Computed values

We ran r²SCAN on ZrPtAl in P-62m (-2% uniaxial strain along [1-100]) and found that its energy relative to the unstrained cell is 2.549 meV/atom and its uniaxial stress, positive in tension is -2.103 GPa.
When HfO2 in Pmn21 (+3.38% shear strain between [100] and [010]) is calculated with PET-OMAD-S+D3(BJ) (machine-learned potential), the energy relative to the unstrained cell is 3.857 meV/atom and the shear stress is 3.379 GPa.
We ran PBEsol on TlCu2InCl6 in R-3 (-2.25% uniaxial strain along [11-20]) and found that its energy relative to the unstrained cell is 0.706 meV/atom and its uniaxial stress, positive in tension is -0.323 GPa.
When ordered Cd₀.₅Hg₀.₅Te₀.₇₅S₀.₂₅ in P1, No. 1 (ε = -3% along [001], all other strain components zero) is calculated with PBEsol (remark: doubtful: it relaxed to a cell whose proportions differ from the given one's by over 8%), the energy relative to the unstrained cell is 5.455 meV/atom and the uniaxial stress, positive in tension is -1.743 GPa.
We ran MEAM (force field) on CuAg in R-3m, No. 166 (ε = +1.5% along [0001], all other strain components zero) and found that its energy relative to the unstrained cell is 2.349 meV/atom and its uniaxial stress, positive in tension is 3.340 GPa.
We ran HSE06 on ordered Ba₀.₂₅Sr₀.₇₅PtTe in C2/m, No. 12 (ε = +1% along [010], all other strain components zero) and found that its energy relative to the unstrained cell is 1.407 meV/atom and its uniaxial stress, positive in tension is 1.575 GPa.
When VIn₃O₇ in R3m, No. 160 ((0001) plane strained biaxially by +2%) is calculated with r²SCAN, the energy relative to the unstrained cell is 2.597 meV/atom and the mean in-plane stress, positive in tension is 1.622 GPa.
We ran PBEsol on ordered Rb₀.₅K₀.₅ClF₆ in R-3, No. 148 ((11-20) plane strained biaxially by +2%) and found that its energy relative to the unstrained cell is 0.202 meV/atom and its mean in-plane stress, positive in tension is 0.567 GPa.
When hexagonal barium titanium selenide (ε = +2% along [0001], all other strain components zero) is calculated with r²SCAN, the energy relative to the unstrained cell is 2.780 meV/atom and the uniaxial stress, positive in tension is 1.869 GPa.
When Zr5Te4 in I4/m (+1% uniaxial strain along [100]) is calculated with CHGNet 0.3.0 (machine-learned potential), the energy relative to the unstrained cell is 0.227 meV/atom and the uniaxial stress, positive in tension is 0.272 GPa.
When Bi2Te3 in Fdd2 (+2% biaxial strain in the (100) plane, other dimensions held) is calculated with PBEsol, the energy relative to the unstrained cell is 4.289 meV/atom and the mean in-plane stress, positive in tension is 0.955 GPa.
We ran PBEsol on Sn₂LaCsO₆ in P4/mmm, No. 123 (-1% axial strain in the [001] direction) and found that its energy relative to the unstrained cell is 1.224 meV/atom and its uniaxial stress, positive in tension is -2.655 GPa.